Simulation summary

DFT-r2SCAN predicts that Ba2PtIn3 (Cm) has a volume of 30.7 Å³/atom. r2SCAN+rVV10 predicts that La₄Ni₃Sn₈ (No. 25) has a density of 7.59 g/cm³, an energy above competing phases of 0 meV/atom, a cohesive energy of 4.70 eV/atom and a states at Fermi level of 0.45 per eV per atom. DFT-r2SCAN predicts that CaIr₂Si (No. 141) (remark: the magnetic order is undecided) has a largest atomic moment of 0.22 μB, a magnetisation of 0.02 T, a size of the spin polarisation at Fermi level of 6 % and a lead of parallel spins over the best other order of -1 meV per magnetic atom. DFT-r2SCAN predicts that the Zr₆CO(0001) surface (No. 155) has a surface energy of 1.80 J/m2.